First-principles data

Formula; Space group; Case; Functional; Remark; Result; measured
GaAl5N6; R3, no. 146; on the lattice of InAl5N6; HSE06; -; calculated smallest direct gap 4.619 eV; -
Ag2CdSnSe4; I-42m, no. 121; -; GGA-PBEsol; -; melting point 657.3 K; Ag2CdSnSe4 (orthorhombic, Cmc21): melting point 635 °C (incongruent)
Cr2SeTe; P4mm, no. 99; on the lattice of Mn2SeTe; LDA; -; net moment 0.17 μB per atom; -
TaPBr; P-6m2, no. 187; -; PBE+D3(BJ); doubtful; density of states within about 0.2 eV of the Fermi level 0.296 states/eV per atom; -
Ca2MgH4Bi2O10; P-1, no. 2; -; MACE-MPA-0 (machine-learned potential); -; lowest optical phonon at the zone centre (negative if imaginary) 78.40 cm⁻¹; -
Ti4MoN5; C2/m, no. 12; -1% biaxial strain in the (001) plane; GFN1-xTB (tight binding); -; "energy relative to the unstrained cell 1.983 meV/atom; mean in-plane stress, positive in tension -3.359 GPa"; -
Hf2ZrSiS8; Cm, no. 8; -; GGA-PBE; -; volume 23.7 Å³ per atom; -
Ga3Te2S; P-3m1; P3m1 order with 17% unlike pairs; GGA-PBEsol; doubtful: a label or description may not fit the structure that was computed; "density of states within about 0.4 eV of the Fermi level 0.373 states/eV per atom; energy relative to the P-3m1 order with 33% unlike pairs -7.623 meV/atom"; -
Ni2As2S3Se3; R3, no. 146; -; rev-vdW-DF2; -; calculated band gap 0.00 eV; -
LuBiAl2O6; P4/mmm, no. 123; at 7.5 GPa; MACE-MPA-0+D3(BJ) (machine-learned potential); -; volume 9.9 Å³ per atom; -
Sn3Ge4Si3; Cm, no. 8; -; GGA-PBEsol; doubtful: it relaxed to a cell whose proportions differ from the given one's by over 8%; energy of formation 0.10 eV per atom; -
CuNb2MoCo8; P-4m2, no. 115; -; GGA-PBE; doubtful; net moment 0.78 μB per atom; -